At the transition-state theory on r2SCAN+rVV10 level, the reaction [CH3O3S]* + HfCp(NMe2)3 → NMe2* + [CH3O3S]Hf(C5H5)(NMe2)2 (HfCp(NMe2)3 = (cyclopentadienyl)tris(dimethylamido)hafnium) at a full inhibitor layer of methanesulfonic acid (bound by MeSO3H + NH2* → CH3SO3* + NH3; 3.4 per nm²), less one molecule per cell, on amorphous Si3N4 with 4.3 NH2 and 4.3 NH per nm² (1.16 nm² cell, gas at 10 Pa) (remark: not checked against measurements; a higher saddle may lie on the way; an unconfirmed saddle; its edge-sharing tetrahedra may be unusually reactive; one patch of a glass that a learned potential made; the slab has a lower form; with estimated vibrations) shows a log10 of the net rate per site in s⁻¹ at 150 °C, ignoring competing reactions of -31.5, a log10 of the net rate per site in s⁻¹ at 250 °C, ignoring competing reactions of -26.3 and a log10 of the net rate per site in s⁻¹ at 350 °C, ignoring competing reactions of -22.8.